First-principles data

Q: What does phonons alone in r²SCAN, at 300 K give for Mo2 Nb3 Tc3 (space group Pmmm)?
A: The electron mean free path λ at 300 K (r2SCAN) is 24.8 nm.

Q: What does phonons alone in r²SCAN, at 300 K give for Au4Be3 (space group I4/mmm)?
A: The electron mean free path λ at 300 K (r2SCAN) is 8.7 nm.

Task: estimate the phonons alone in r²SCAN, at 300 K result for Al2 Ca1 Ge2 Zn2 (space group P-3m1).
Answer: electron mean free path λ at 300 K (r2SCAN) 28.3 nm

Q: What does phonons alone in r²SCAN, at 300 K give for Al1 Ga1 Zn1 (space group P3m1)?
A: The electron mean free path λ at 300 K (r2SCAN) is 10.3 nm.

Task: estimate the phonons alone in r²SCAN, at 300 K result for Al1 Au1 Dy1 (space group Pnma).
Answer: electron mean free path λ at 300 K (r2SCAN) 5.2 nm

Q: What does phonons alone in r²SCAN, at 300 K give for V2CH (space group R-3m)?
A: The electron mean free path λ at 300 K (r2SCAN) is 5.4 nm.

Task: estimate the phonons alone in r²SCAN, at 300 K result for LiScPt (space group Cmcm).
Answer: electron mean free path λ at 300 K (r2SCAN) 6.3 nm

Q: What does phonons alone in r²SCAN, at 300 K give for Mg2TiN2 (space group P-3m1)?
A: The electron mean free path λ at 300 K (r2SCAN) is 13.1 nm.

Q: What does phonons alone in r²SCAN, at 300 K give for Au2 Sb1 Sn1 (space group P4/mmm)?
A: The electron mean free path λ at 300 K (r2SCAN) is 7.2 nm.

Task: estimate the phonons alone in r²SCAN, at 300 K result for Al8 Ni6 Si1 Tb2 Zn1 (space group Cmmm).
Answer: electron mean free path λ at 300 K (r2SCAN) 13.7 nm

Q: What does phonons alone in r²SCAN, at 300 K give for Cu3 In1 S4 (space group I-42m)?
A: The electron mean free path λ at 300 K (r2SCAN) is 6.3 nm.

Q: What does phonons alone in r²SCAN, at 300 K give for Au4 Mg1 Zn3 (space group P4/mmm)?
A: The electron mean free path λ at 300 K (r2SCAN) is 9.6 nm.

Q: What does phonons alone in r²SCAN, at 300 K give for Al6 Si2 Zn1 (space group C2/m)?
A: The electron mean free path λ at 300 K (r2SCAN) is 9.3 nm.

Task: estimate the phonons alone in r²SCAN, at 300 K result for Cu2 Dy2 Ge3 (space group Cmcm).
Answer: electron mean free path λ at 300 K (r2SCAN) 9.7 nm

Q: What does phonons alone in r²SCAN, at 300 K give for Ga2 In7 Ni9 (space group P6/mmm)?
A: The electron mean free path λ at 300 K (r2SCAN) is 13.2 nm.

Task: estimate the phonons alone in r²SCAN, at 300 K result for Hf5 N5 O2 (space group C2/m).
Answer: electron mean free path λ at 300 K (r2SCAN) 8.0 nm

Task: estimate the phonons alone in r²SCAN, at 300 K result for Ni2 Pm5 (space group C2/c).
Answer: electron mean free path λ at 300 K (r2SCAN) 1.2 nm

Task: estimate the phonons alone in r²SCAN, at 300 K result for stage-1 LiC6.
Answer: electron mean free path λ at 300 K (r2SCAN) 40.5 nm

Task: estimate the phonons alone in r²SCAN, at 300 K result for KCu2Te2 (space group I4/mmm).
Answer: electron mean free path λ at 300 K (r2SCAN) 8.4 nm

Task: estimate the phonons alone in r²SCAN, at 300 K result for Mg9 N3 Sc4 (space group R-3m).
Answer: electron mean free path λ at 300 K (r2SCAN) 14.6 nm

Task: estimate the phonons alone in r²SCAN, at 300 K result for B4 Nb1 Sc1 (space group Immm).
Answer: electron mean free path λ at 300 K (r2SCAN) 27.9 nm

Task: estimate the phonons alone in r²SCAN, at 300 K result for Al4 Be16 Os1 Rh3 (space group P3m1).
Answer: electron mean free path λ at 300 K (r2SCAN) 18.0 nm

Task: estimate the phonons alone in r²SCAN, at 300 K result for B2 C1 Zr2 (space group P6_3/mmc).
Answer: electron mean free path λ at 300 K (r2SCAN) 30.7 nm

Q: What does phonons alone in r²SCAN, at 300 K give for As2 Rb1 Rh2 (space group I4/mmm)?
A: The electron mean free path λ at 300 K (r2SCAN) is 11.5 nm.